| formula | system | method | remark | result |
|---|---|---|---|---|
| α-Al2O3 | germanium–hydrogen defect pair (Ge_Al–H_i), charge -1, spin 1/2, about C3 symmetry, nucleus: O with 3 Al at 1.80 to 1.90 Å, 2.46 Å from the atom with the most spin, mean of 3 alike | HSE06 | - | net p spin on the atom (in its PAW sphere) 0.047 electrons |
| GeH4 on hydroxylated monoclinic HfO2(-111) with 2.3 terminal and 2.3 bridging OH per nm² | molecular adsorption, coverage 0.76 nm⁻² | RPBE-D3//r2SCAN+rVV10 | not checked against measurements | adsorption energy (negative if bound) -0.38 eV |